DFT results

YbIrSb in Pnma was studied in r2SCAN meta-GGA, where its computed bandgap equals 0.00 eV.
Within r2SCAN meta-GGA, CeMgF6 in P42/m is found to have a formation energy from the elements of -3.89 eV per atom.
In2AuBa in Cmcm was studied in DFT (PBE), where its calculated density equals 7.98 g/cm3, its ΔE vs. competing phases equals 19 meV atom⁻¹, its cohesive energy (E_coh) equals 2.92 eV per atom and its density of states at the Fermi level equals 0.53 per eV per atom.
Within r2SCAN meta-GGA, Co4MnMg in F-43m is found to have a V/N of 12.7 Å^3/atom.
chalcopyrite ZnSnP2 in I-42d was studied in derived from the RPA on formation and cohesion (on PBEsol's orbitals), where its ΔEf per P atom (RPA) equals -0.54 eV.
Within HSE06 hybrid DFT, PbRbSb in P-4m2 is found to have a computed lowest direct bandgap of 0.68 eV.
Within HSE06 hybrid DFT, CaMgMo2N4 in P-3m1 is found to have a computed bandgap of 0.83 eV.
CrSbS in P213 was studied in r2SCAN meta-GGA, where its computed lowest direct bandgap equals 1.28 eV.